| formula | case | theory | remark | result |
|---|---|---|---|---|
| (101)-oriented alpha-cristobalite SiO$_2$ with a silanol number of 4.9 OH/nm2 (all single silanols) | reaction O-Zr(NEtMe)(OH)2* + H2O → O-Zr(OH)3* + HNEtMe (co-reactant's ligand exchange; following O-H* + Zr(NEtMe)4 → O-Zr(NEtMe)3* + HNEtMe and then O-Zr(NEtMe)3* + H2O → O-Zr(NEtMe)2(OH)* + HNEtMe and then O-Zr(NEtMe)2(OH)* + H2O → O-Zr(NEtMe)(OH)2* + HNEtMe; the grafted Zr is bonded to one O and one OH of the surface), 1.63 nm² supercell | HSE06-D3(BJ)//r2SCAN+rVV10 | r2SCAN+rVV10 missed its lab check on barriers | barrier height ΔE‡ referenced to the adsorbed reactant state 0.15 eV; TS energy relative to isolated reactants -0.45 eV; reverse barrier from the adsorbed products 1.04 eV; overall barrier E$_b$ (biggest climb from any state to a downstream state, up to and including desorption) 1.00 eV |
| NaCl-type CaO with 4 Mg substituted for Ca per 16 formula units | single SQS realization, lattice and atoms fully relaxed at zero pressure, Cm, axes a$_{pc}$ ≤ b$_{pc}$ ≤ c$_{pc}$ | PBEsol on r2SCAN+rVV10 geometries | not checked against measurements | mean Born dynamical charge of calcium in the a direction 2.35 e; mean calcium dynamical effective charge along the b axis 2.35 e; mean Born effective charge Z*$_{cc}$ of Ca 2.36 e; mean Born dynamical charge of magnesium in the a direction 2.11 e; mean magnesium dynamical effective charge along the b axis 2.11 e; mean Born effective charge Z*$_{cc}$ of Mg 2.08 e |